Calculated properties

amorphous Ga-Zn oxide (Ga:Zn = 1:5), Ga atom (neighbours O at 1.83, 1.83, 1.89 and 1.90 Å; nearest metal Ga at 3.15 Å; 4.43 Å from the defect) at an O vacancy holding one H (charge 0; as H on metal; the missing O was bonded to 2 Ga and 1 Zn; nearest metals Ga at 1.8 Å, Ga at 1.8 Å, Zn at 1.9 Å, Zn at 3.3 Å and Zn at 3.4 Å); HSE06 on r²SCAN geometries (remark: a learned potential made the glass; it may ionize in a larger cell; this form is never the stable one in HSE06); net s spin on the atom (in its PAW sphere): 0.002 electrons; net p spin on the atom (in its PAW sphere): 0.001 electrons; net d spin on the atom (in its PAW sphere): 0.000 electrons
β-Si3N4(0001) with 6.0 NH2 and 6.0 NH per nm², band of the wag of NH2 bonded to Hf and Si (the 3rd highest in wavenumber of 4 such; one mode per cell) at the reacting site after the step N-H* + HfI4 → N-HfI3* + HI, 1.5 nm² cell; rev-vdW-DF2 (remark: such values missed their lab check in r2SCAN+rVV10; the product may have lower forms); harmonic wavenumber: 898 cm-1
the gas-phase reaction Hf(CH3O)3Cp + HOSiH2OSiH2OH → Hf(OSiH2OSiH2OH)(CH3O)3 + CpH, second reactant: a molecular model of a pair of neighbouring silanols; surface modeled: silica; ωB97M-V//ωB97X-D3(BJ) (remark: not checked against measurements; the new group bends back onto the metal, which a surface may not allow); Gibbs energy of reaction at 400 °C and 1 bar: -34.2 kJ/mol
a-GaZnO (Ga:Zn = 1:2), O atom (bonded to 3 Ga; 3.01 Å from the defect) at an O vacancy (charge 0; the missing O was bonded to 1 Ga and 2 Zn; nearest metals Zn at 1.3 Å, Ga at 1.6 Å, Zn at 1.7 Å, Zn at 3.4 Å and Ga at 3.5 Å); r²SCAN (remark: such values missed their lab check; a learned potential made the glass); quadrupole coupling C_Q of ¹⁷O: 5.82 MHz; field-gradient asymmetry η: 0.32
OH-covered a-SiO2 with 4.1 OH sites per nm², reaction (O)2SiH(NMe2)* + H2O → (O)2SiH(OH)* + HNMe2 (co-reactant's ligand exchange; following O-H* + SiH(NMe2)3 → O-SiH(NMe2)2* + HNMe2 and then O-H* + O-SiH(NMe2)2* → (O)2SiH(NMe2)* + HNMe2; the grafted Si is bonded to two O of the surface), 1.45 nm² supercell; transition-state theory on r²SCAN+rVV10 (remark: this method missed its lab check on barriers; one patch of a glass that a learned potential made); log10 of the rate constant of crossing the barrier in s⁻¹ (from the adsorbed state, 300 °C): 6.5; log10 of the rate constant of crossing the barrier in s⁻¹ (from the adsorbed state, 400 °C): 7.3
tetragonal IrO2 (iridium(IV) oxide) (P42/mnm), (110)-oriented surface, structure type: rutile, slab thickness: 15.9 Å, surface cell: 1×1 (relaxed), atomic plane spacing at cut: 0.74 Å, termination: O (both sides); r²SCAN (remark: may be of another magnetic state); work function: 6.03 eV
perovskite SrZrO3 with 1 Y substituting for Zr and 1 H interstitial per 8 formula units, 0 K clamped monodomain response, lowest-energy atomic arrangement found, zero-stress geometry in P1, axes a_pc ≤ b_pc ≤ c_pc; r²SCAN+rVV10 with PBEsol's Born charges and ε∞ (remark: this method missed its lab check; the cell is polar, so this may be a frozen ferroelectric's response); lowest principal static permittivity: 28.8; middle principal static permittivity: 33.4; highest principal static permittivity: 38.5
HfZrO4 (hafnium zirconate) (Pc), La_{Zr}–Ga_{Hf} complex, polar orthorhombic phase, Hf and Zr in alternate (001) planes, charge -1, spin 1/2, about C1 symmetry, nucleus: Ga with 5 O at 1.89 to 2.10 Å, part of the defect, 2.69 Å from the atom with the most spin; PBEsol on HSE06 geometries (remark: this charge is never the stable one; the isotropic part lacks core polarization); isotropic ⁶⁹Ga hyperfine coupling a: -24.4 MHz; axial ⁶⁹Ga hyperfine coupling b (A∥ = a + 2b): 0.68 MHz